DFT results

Task: estimate the r²SCAN result for trigonal Cu2EuCaSb2 (P-3m1).
Answer: atomic volume 24.0 Å^3/atom

Task: estimate the r2SCAN+U result for monoclinic UTl2LiCl6 (P21/c).
Answer: shortest Li–Cl bond length 2.58 Å, shortest U–Cl bond length 2.76 Å and shortest Tl–Cl bond length 3.21 Å

Q: What does r2SCAN shifted to the HSE06 gap give for orthorhombic MoPa2PbO8 (Cmmm)?
A: The n∞ is 2.33, the ε_inf is 5.41, the refractive index at 589 nm is 2.53, the birefringence in the long-wavelength limit is 0.380, the birefringence at 589 nm is 0.551 and the optical absorption edge at 1 μm⁻¹ (direct transitions only) is 2.14 eV.

Task: estimate the r²SCAN result for Hf3Zr3NbN8 (R-3m).
Answer: bulk modulus B 246 GPa

Task: estimate the r²SCAN result for TiPd4Pt (C2/m).
Answer: bulk resistivity times mean free path along the axis where the product is largest 12.7 ×10⁻¹⁶ Ω m²

Q: What does r²SCAN give for Na2LiBe2F7 (P-421m)?
A: The hole effective mass in the ab plane is 17 m₀ and the mh* along c is 3.6 m₀.

Q: What does r²SCAN give for hexagonal Ga3IrSc3Si2 (P-62m)?
A: The Vzz(Sc) is 1.58 ×10²¹ V/m², the EFG asymmetry parameter η at the Sc site is 0.42, the absolute value of eQV_zz/h at the scandium nucleus is 8.41 MHz, the highest NQR transition frequency for Sc is 1.77 MHz, the Vzz(Ga) is -8.16 ×10²¹ V/m² and the EFG asymmetry parameter η at the Ga site is 0.46.

Task: estimate the r²SCAN result for orthorhombic Ga2CoLa5 (Pbam).
Answer: real dielectric function ε1(633 nm) -1.2 and imaginary part of the dielectric constant at a wavelength of 633 nm 21

Task: estimate the r2SCAN+rVV10 result for orthorhombic SnInCa4P2 (Amm2).
Answer: shear modulus G 19.4 GPa, Young modulus 49.3 GPa, Poisson's ratio 0.27, density ρ 3.35 g/cm^3, bulk modulus of elasticity 35.0 GPa and universal elastic anisotropy index 0.47

Task: estimate the r2SCAN+U+rVV10 result for triclinic TiPb2CsCl8 (P-1).
Answer: magnetic moment on the titanium atom 0.83 Bohr magnetons

Q: What does HSE06 give for Li2(O2)Br2 (C2/m)?
A: The max. abs. magnetic moment per O atom (within atomic spheres) is 0.56 Bohr magnetons.

Task: estimate the r²SCAN result for tetragonal ZnNi12Ge3 (P4/mmm).
Answer: heat of formation -0.21 eV per atom